[PBEsol] MgGePAs (I212121, orthorhombic) (remark: doubtful): static dielectric constant = 13.2